DFT results

When the reaction PH3(g) → PH2* + H* (dissociative adsorption; PH2 goes to the Al atom and H to the N atom) at two bonded surface atoms (bare Al and bare N) on clean (10-10)-oriented AlN surface (cell area 1.23 nm²) is calculated with transition-state theory on RPBE//r2SCAN+rVV10 (remark: r2SCAN+rVV10 missed its lab check on barriers), the common logarithm of the reaction rate in s⁻¹ per open site under 1 Torr of reactant gas at 1100 °C is 1.8, the common logarithm of the reaction rate in s⁻¹ per open site under 1 Torr of reactant gas at 1350 °C is 2.0, the common logarithm of the reaction rate in s⁻¹ per open site under 1 Torr of reactant gas at 1600 °C is 2.2, the log10 k for the surface reaction of the adsorbed reactant (k in s⁻¹, 1100 °C) is 10.3, the log10 k for the surface reaction of the adsorbed reactant (k in s⁻¹, 1350 °C) is 10.7 and the log10 k for the surface reaction of the adsorbed reactant (k in s⁻¹, 1600 °C) is 11.1.

When a Ga atom (neighbours O at 1.85, 1.88, 1.90 and 1.94 Å; nearest metal Ga at 2.87 Å; 3.09 Å from the defect) at interstitial H (charge +1; as a hydroxyl; nearest metals Ga at 2.4 Å, Zn at 2.5 Å, Ga at 3.0 Å, Ga at 3.1 Å and Ga at 3.2 Å) in gallium zinc oxide (amorphous, 5 Ga per 1 Zn) is calculated with DFT-r2SCAN (remark: not checked against measurements; a learned potential made the glass; without the cell's charged background, about 0.2 eV higher per unit of positive charge; with the core hole its sign may differ), the initial-state Ga 1s core-level binding energy shift relative to the Ga average in the defect-free film is 0.42 eV and the change in the atom's initial-state Ga 1s binding energy on introducing the defect is 0.58 eV.

When a pair made of a hafnium dopant on an indium site and the fluorine interstitial in monoclinic ZnGaInO4 [P2/m, No. 10] (cation-ordered structure, In site coordinated by 6 O, average distance 2.19 Å, total magnetic moment 1 μB for q = +1 and 0 μB for q = 0, metastable configuration for q = 0) is calculated with DFT-r2SCAN (remark: from an extrapolated curve; such values missed their lab check), the ΔE_rel at q = +1, initial geometry q = 0 is 1.18 eV and the electron–phonon coupling strength (Huang–Rhys factor) in charge state +1, from the geometry of charge state 0 is 40.

We ran B3LYP-D4/C-PCM on the first transition state in the aqueous oxidation of the Ge-Si bond of GeH(SiH3)2-SiH3 (a cluster model of SiGe) by H2O2 with F⁻ (3 further explicit waters, etchant at 1 mol/L, its parts already together, multistep oxidation; at this point: Si-F forms) and found that its germanium–silicon separation along the bond to the leaving group is 2.445 Å and its magnitude of the unstable-mode frequency is 124 cm-1.

We ran PBE0-D3(BJ)//ωB97X-D3(BJ) on the exit-channel complex of the gas-phase TiF4 + GeH4 → TiHF3 + GeH3F ligand exchange (2S+1 = 1) (remark: not checked against measurements) and found that its H_rel (298 K, separated reactants as zero) is 111.5 kJ/mol.

We ran PBE0-D3(BJ)//ωB97X-D3(BJ) on the precursor complex of the gas-phase O-atom transfer MoBr4 + N2O → MoOBr4 + N2 (spin multiplicity 3) (remark: not checked against measurements) and found that its H_rel (298 K, separated reactants as zero) is -7.2 kJ/mol.

We ran DFT-HSE06 on Na on C's site in C [Fd-3m] (charge -2, spin 1/2, about C3v symmetry, nucleus: C with 3 C at 1.47 Å and 1 Na at 1.86 Å, with the most spin) and found that its ¹³C hyperfine A-tensor eigenvalue closest to zero is 19.0 MHz, its middle principal component of the carbon-13 HFC tensor (ordered by magnitude) is 19.0 MHz, its principal ¹³C hyperfine coupling constant of largest magnitude is 246 MHz and its core-polarization contribution to the ¹³C isotropic hyperfine coupling constant is -91.0 MHz.

We ran TASK on model 2 of the a-HfO2/a-SiO2 interface with a nearby oxygen vacancy (at a depth of 0.3 Å in amorphous HfO2 from interface 1) (remark: one site in one model; shallow levels aren't counted; a lower structure may be missing) and found that its stable charge state at the VBM of amorphous HfO2 is 2 e and its stable charge state with the Fermi level at the conduction band minimum of a-HfO2 is 0.00 e.

When the band of the skeletal bend at C bonded to three C and Ru (mixed with the C-C stretch of CH3 bonded to C; the highest in wavenumber of 4 such; one mode per cell) at the reacting site after the step O-H* + Ru(EtCp)(dmpd) → O-Ru(dmpd)* + EtCpH (dmpd = 2,4-dimethylpentadienyl) on α-cristobalite SiO2(101) with 4.9 single silanols per nm² (1.6 nm² cell) is calculated with rev-vdW-DF2 (remark: such values missed their lab check in r2SCAN+rVV10; the product may have lower forms), the wave number (harmonic) is 849 cm-1.

We ran HSE06 + one-dimensional multiphonon theory on the tantalum interstitial in wurtzite GaN (total spin moment of 1 μB in the +4 charge state and 0 μB in the +3 charge state, with a metastable structure in the +3 charge state) (remark: the same atoms are lower as another defect; the repulsion is overstated; such values missed their lab check badly, and real capture can be far faster) and found that its σ_p (direct multiphonon, 300 K, q = +3) is 8.4e-21 cm², its σ_p (direct multiphonon, 150 K, q = +3) is 1.3e-22 cm², its σ_p (direct multiphonon, 450 K, q = +3) is 5.4e-20 cm², its hole trapping coefficient at 300 K via direct multiphonon emission, trap charge state +3 prior to capture is 8.4e-14 cm³/s and its activation energy of the hole capture cross section near 300 K for charge state +3 is 0.13 eV.

When the reaction SiHCl3* → SiCl3* + H* on Ni/Si-terminated NiSi(111) precovered with 1.9 dmap per nm² (1.54 nm² cell, dmap: 1-dimethylamino-2-propoxide) is calculated with RPBE//rev-vdW-DF2 (remark: the layer has a lower arrangement that the search missed; the barrier may be too low, as DFT didn't follow the whole path; the reactant is unbound in this method, so this means little), the activation barrier relative to the adsorbed reactant is 1.08 eV.

We ran PBEsol on r2SCAN geometries on interstitial Ga in Ta4N5 [I4/m] (remark: not checked against measurements) and found that its Ga defect formation energy (reference: elemental bulk Ga) is 2.81 eV.

We ran DFT-HSE06 on the tantalum interstitial in zincblende BP [F-43m, No. 216] (defect charge of +1) (remark: from a small supercell, whose images affect the defect strongly) and found that its on-site force constant of Ta along the softest direction is 33.9 eV/Å², its middle eigenvalue of the on-site force-constant matrix of Ta is 33.9 eV/Å² and its Ta self-force constant along the stiffest principal axis is 50.9 eV/Å².

When an O atom (neighbours Ga at 1.82 Å (which has 4 O), Ga at 1.88 Å (5 O), Ga at 1.93 Å (4 O); 2.4 Å from the defect) at an O vacancy holding one H (charge -1; as H on metal; the missing O was bonded to 3 Ga; nearest metals Ga at 1.4 Å, Ga at 1.5 Å, Ga at 2.6 Å, Ga at 2.8 Å and Ga at 3.4 Å) in Ga2O3 with an amorphous structure is calculated with DFT-r2SCAN (remark: such values missed their lab check; a learned potential made the glass; the structure isn't a minimum in HSE06; metals trap two of the electrons), the ¹⁷O quadrupolar coupling constant C_Q is 5.84 MHz and the EFG tensor asymmetry is 0.42.

When adsorbed AlH(CH3)2 on Al3Sc(111) (mixed Al/Sc termination, CH3 precoverage 8.6 nm⁻²) (supercell area of 1.16 nm²) is calculated with rev-vdW-DF2 (remark: this method missed its lab check on clean surfaces; an adsorbed state may be short-lived; it binds differently on the clean surface), the adsorption energy penalty vs. the clean surface (positive = weaker binding) is 1.05 eV.

When a lanthanum dopant on an aluminum site in alpha-Al2O3 (M_tot = 1 μ_B at q = +1, M_tot = 0 μ_B at q = 0) is calculated with DFT-r2SCAN (remark: from an extrapolated curve; such barriers missed their lab check, and real ones can be far lower), the hole capture barrier E_b (classical, CCD, initial charge state q = 0) is 0.04 eV and the hole capture barrier from Marcus theory (initial charge state 0) is 0.05 eV.